Computed values

When RhSi2 [Cmce] is calculated with r2SCAN, the modulus of rigidity (G) is 77.5 GPa, the E is 204 GPa, the Poisson's ratio ν is 0.32, the mass per unit volume is 6.10 g/cm^3, the bulk modulus of elasticity is 188 GPa and the Ranganathan–Ostoja-Starzewski anisotropy index is 0.16.
When hexagonal Y₃NiIr₂In₃ [P6̄2m] is calculated with r2SCAN, the modulus of rigidity (G) is 42.1 GPa, the E is 112 GPa, the Poisson's ratio ν is 0.33, the mass per unit volume is 9.42 g/cm^3, the bulk modulus of elasticity is 110 GPa and the Ranganathan–Ostoja-Starzewski anisotropy index is 0.57.
When orthorhombic MoRh₂B₄ [Immm] is calculated with r2SCAN, the modulus of rigidity (G) is 148 GPa, the E is 385 GPa, the Poisson's ratio ν is 0.30, the mass per unit volume is 8.83 g/cm^3, the bulk modulus of elasticity is 318 GPa and the Ranganathan–Ostoja-Starzewski anisotropy index is 0.07.
We ran r2SCAN on hexagonal LiHoSn [P6₃mc] and found that its modulus of rigidity (G) is 47.4 GPa, its E is 112 GPa, its Poisson's ratio ν is 0.18, its mass per unit volume is 7.08 g/cm^3, its bulk modulus of elasticity is 58.4 GPa and its Ranganathan–Ostoja-Starzewski anisotropy index is 0.09.
We ran r2SCAN on orthorhombic Y₆Rh₅Ga [Immm] and found that its modulus of rigidity (G) is 37.1 GPa, its E is 99.6 GPa, its Poisson's ratio ν is 0.34, its mass per unit volume is 7.57 g/cm^3, its bulk modulus of elasticity is 107 GPa and its Ranganathan–Ostoja-Starzewski anisotropy index is 0.01.
In experiments on Te (P3121), the Young's modulus is 41 GPa and the bulk modulus is 23 GPa (298 K). In experiments on Te (hexagonal, P3121), the Poisson's ratio is 0.33. In experiments on Te (hexagonal-rhombohedral, P3121), the density is 6.24 g/cm³ (293 K). In experiments on Te (trigonal, P3121), the shear modulus is 16 GPa. We ran r2SCAN+rVV10 on cubic tellurium [Pm3̄m] and found that its modulus of rigidity (G) is 8.5 GPa, its E is 24.3 GPa, its Poisson's ratio ν is 0.43, its mass per unit volume is 6.64 g/cm^3, its bulk modulus of elasticity is 57.4 GPa and its Ranganathan–Ostoja-Starzewski anisotropy index is 22.
We ran r2SCAN on LaMg4Rh2 [P42/mnm] and found that its modulus of rigidity (G) is 24.0 GPa, its E is 64.4 GPa, its Poisson's ratio ν is 0.34, its mass per unit volume is 5.11 g/cm^3, its bulk modulus of elasticity is 68.1 GPa and its Ranganathan–Ostoja-Starzewski anisotropy index is 2.5.
When I-phase copper(I) tetrathiomolybdate is calculated with r2SCAN+rVV10, the modulus of rigidity (G) is 21.9 GPa, the E is 53.7 GPa, the Poisson's ratio ν is 0.23, the mass per unit volume is 4.02 g/cm^3, the bulk modulus of elasticity is 25.3 GPa and the Ranganathan–Ostoja-Starzewski anisotropy index is 2.9.
We ran r2SCAN on tetragonal NbNi₄Zn₅ [P4/mmm] and found that its modulus of rigidity (G) is 48.9 GPa, its E is 134 GPa, its Poisson's ratio ν is 0.37, its mass per unit volume is 8.75 g/cm^3, its bulk modulus of elasticity is 166 GPa and its Ranganathan–Ostoja-Starzewski anisotropy index is 11.
When tetragonal Pd₄Cu₃Ga [I4/mmm] is calculated with r2SCAN, the modulus of rigidity (G) is 48.9 GPa, the E is 134 GPa, the Poisson's ratio ν is 0.37, the mass per unit volume is 10.6 g/cm^3, the bulk modulus of elasticity is 175 GPa and the Ranganathan–Ostoja-Starzewski anisotropy index is 5.2.
When Ca2AgZn [Amm2] is calculated with r2SCAN, the modulus of rigidity (G) is 15.3 GPa, the E is 40.2 GPa, the Poisson's ratio ν is 0.32, the mass per unit volume is 3.96 g/cm^3, the bulk modulus of elasticity is 36.0 GPa and the Ranganathan–Ostoja-Starzewski anisotropy index is 0.58.
When NbMo [Cmmm] is calculated with r2SCAN, the modulus of rigidity (G) is 71.7 GPa, the E is 194 GPa, the Poisson's ratio ν is 0.36, the mass per unit volume is 9.41 g/cm^3, the bulk modulus of elasticity is 224 GPa and the Ranganathan–Ostoja-Starzewski anisotropy index is 1.2.